Computed values

monoclinic Ca3Pt2Rh2Ge4 [C2/m, monoclinic], In on the Ge site (3-fold site), sublattice concentration 1/12 by MACE-MPA-0 (machine-learned potential) => substitution energy 0.68 eV
orthorhombic Ni2SnSb [Pmmn, orthorhombic], As on the Sb site, sublattice concentration 1/8 by HSE06 => substitution energy 0.10 eV
N5S5Cl [C2/c], P substituting for N (site 1 of 3), 1 in 20 by LDA (remark: doubtful: it includes the strain energy of another functional's geometry) => substitution energy 0.39 eV
Ca2Rh3Zn [R-3m], Li substituting for Zn, 1 in 4 by HSE06 => substitution energy 0.94 eV
trigonal Hf3Ta2NbC6 [P3m1, trigonal], Sc on the Hf site (site 2 of 3), sublattice concentration 1/9 by PET-OMAD-S (machine-learned potential) => substitution energy 0.74 eV
CaGeO3 wollastonite, Te on the Ge site (site 2 of 3), sublattice concentration 1/6 by HSE06 => substitution energy 3.17 eV
IrAg2CuAl4 [P3m1], Au substituting for Ir, 1 in 4 by r2SCAN => substitution energy 1.02 eV
orthorhombic K3HWOS4 [Pmn21, orthorhombic], I on the S site (site 2 of 3), sublattice concentration 1/16 by r2SCAN => substitution energy 0.59 eV
B20 FeSi, Os on the Fe site, sublattice concentration 1/16 by PBEsol => substitution energy 0.66 eV
tetragonal AuAg2SiSe4 [I-42m, tetragonal], Sb on the Si site, sublattice concentration 1/4 by SG4 (remark: doubtful: it includes the strain energy of another functional's geometry) => substitution energy 0.99 eV
L12 TiPd3 [Pm-3m], Ag substituting for Pd, 1 in 24 by PBEsol => substitution energy 1.34 eV
tetragonal Nb5Te4 [I4/m, tetragonal], Bi on the Nb site (12-fold site), sublattice concentration 1/15 by r2SCAN-L (remark: doubtful: it includes the strain energy of another functional's geometry) => substitution energy 1.89 eV
Ba2Pt3CuGe4 [C222], Al substituting for Pt (4-fold site), 1 in 9 by r2SCAN+rVV10 => substitution energy 0.61 eV
tetragonal YAlGe [I4/mmm, tetragonal], Zn on the Al site, sublattice concentration 1/10 by PBEsol => substitution energy -0.02 eV
cubic TiIrCoAl [F-43m, cubic], Ni on the Ir site, sublattice concentration 1/8 by PBEsol => substitution energy 0.86 eV
tetragonal WGe2 [I4/mmm, tetragonal], Pd on the W site, sublattice concentration 1/9 by PBEsol => substitution energy 0.51 eV
Rh4Zn3Sb [I4/mmm], Pb substituting for Sb, 1 in 4 by LDA (remark: doubtful: it includes the strain energy of another functional's geometry) => substitution energy 1.08 eV
cubic FeCo2Ga [Fm-3m, cubic], Na on the Fe site, sublattice concentration 1/8 by BEEF-vdW (remark: doubtful: it includes the strain energy of another functional's geometry) => substitution energy 2.70 eV
LiZn2GaSe4 [I-42m], Al substituting for Ga, 1 in 4 by HSE06 => substitution energy -0.76 eV
monoclinic ZrGeO4 [C2/c, monoclinic], In on the Ge site, sublattice concentration 1/4 by LDA (remark: doubtful: it includes the strain energy of another functional's geometry) => substitution energy 2.66 eV
Ba2TaRuO6 [P4/mmm], N substituting for O (next to 2 Ta), 1 in 24 by LDA (remark: doubtful: it includes the strain energy of another functional's geometry) => substitution energy 3.18 eV
trigonal Ta5NbC6 [P-3m1, trigonal], Hf on the Nb site, sublattice concentration 1/4 by r2SCAN => substitution energy -1.01 eV
triclinic Ga8Te3Se4S [P1, triclinic], P on the Se site (site 3 of 4), sublattice concentration 1/8 by rVV10 (remark: doubtful) => substitution energy 1.08 eV
BaCa2MgSi2O8 [P-3], Fe substituting for Si, 1 in 6 by r2SCAN (remark: doubtful: the run may have ended in a false, metastable or unconverged electronic or spin state) => substitution energy 6.37 eV
TaNb5Mo6 [C2/m], Hf substituting for Nb (site 3 of 3), 1 in 10 by HSE06 (remark: doubtful: it includes the strain energy of another functional's geometry) => substitution energy 0.63 eV
W2TiSiC4 [P3m1], N substituting for C (next to 4 W), 1 in 16 by PBEsol => substitution energy -1.37 eV
beta-HgS [F-43m], Bi substituting for S, 1 in 16 by HSE06 => substitution energy 2.26 eV
hexagonal Nb5Si3 [P63/mcm, hexagonal], Ge on the Si site, sublattice concentration 1/12 by HSE06 => substitution energy 0.25 eV
cubic PtPS [P213, cubic], Cl on the S site, sublattice concentration 1/16 by r2SCAN+SOC (remark: doubtful: it includes the strain energy of another functional's geometry) => substitution energy 0.99 eV
monoclinic Nb2AsP [C2, monoclinic], W on the Nb site (site 3 of 5), sublattice concentration 1/16 by vdW-DF (remark: doubtful: it includes the strain energy of another functional's geometry) => substitution energy 1.50 eV
La3Ga4Cl [I4/mcm], Ge substituting for Ga, 1 in 16 by PBEsol => substitution energy -0.26 eV
monoclinic CrTiHfN3 [Cm, monoclinic], Fe on the Ti site (site 1 of 2), sublattice concentration 1/6 by r2SCAN => substitution energy 3.16 eV